Crystal; Symmetry; Case; Theory; Result
Cu4 Ga3 O8 Sc1; P2/m, no. 10; Cu_{i} (q = 0) center, 32-atom supercell; hybrid DFT (HSE06); "calculated largest gap near EF 1.857 eV; calculated HOMO-LUMO gap 0.000 eV"
cubic BaFeO3; Pm-3m; Sb substituting for Fe, 1 in 7; DFT (r2SCAN); "near-Fermi-level density of states (DOS, window half-width ≈ 0.4 eV) 0.120 states/eV per atom; spin polarisation in the vicinity of the Fermi level 55.28 %; net spin magnetization integrated over the cell 25 μB; maximum atom-resolved spin moment 3.425 μB"
ordered Sr1.25Ca0.75Si; Pm, no. 6; V_{Si} (q = 0) center (site 1 of 4), 24-atom supercell; hybrid DFT (HSE06); "calculated largest gap near EF 0.665 eV; calculated HOMO-LUMO gap 0.040 eV"
ZrSnPt3Se10; P3m1; neutral Se vacancy (site 5 of 10), 45-atom cell; r2SCAN+D3(BJ); "average outward relaxation of the first-neighbor shell around the defect 0.047 Å; largest host-atom relaxation distance 0.567 Å"
Sr2AlNbO6 (strontium aluminum niobate); Fm-3m, no. 225; Bi_{Nb} center, 1 of 4 replaced; r2SCAN+rVV10; ΔE_sub 8.18 eV
Nb2 S5; C2/c, no. 15; -; PBEsol+DMFT; "maximum dynamically screened moment of a d shell in the paramagnetic state 0.000 μB; highest instantaneous on-site magnetic moment of the d electrons 1.644 μB"
Pt3 S3 Se5 Ti1; Cm, no. 8; -; HSE06+D3(BJ); "calculated largest gap near EF 0.582 eV; calculated HOMO-LUMO gap 0.582 eV"
Ce1 Co1 Ge1 (100) surface; P4/nmm, no. 129; d_slab = 6.1 Å; DFT-PBEsol; work function 2.83 eV